Computed values

r²SCAN predicts that the point defect La_Y in In3AuNi2Y3 (#157) (1 out of 9) has an average DOS within approximately ±0.4 eV of the Fermi level of 0.591 states/eV per atom.
HSE06 predicts that the neutral point defect Nb_Sc in Pd6NbSc (#123) (simulation box of 32 atoms) has an average DOS within approximately ±0.4 eV of the Fermi level of 0.525 states/eV per atom.